Formula & Space group & Functional & Result \\
\hline
CoInS$_{2}$ & R-3m & DFT-LDA & elastic stiffness coefficient c$_{13}$ 43.40 GPa; elastic stiffness coefficient c$_{33}$ 126.7 GPa; elastic stiffness coefficient c$_{44}$ 16.60 GPa; Poisson's ratio (Voigt–Reuss–Hill average) 0.353; longitudinal wave velocity of the polycrystalline aggregate 4.513 km/s; v$_{t}$ (polycrystal) 2.149 km/s \\
SnAuSb & F-43m & r2SCAN meta-GGA & cell parameter a 6.789 angstrom; mass density 9.284 g/cm3; mean nearest-neighbour distance 2.940 angstrom \\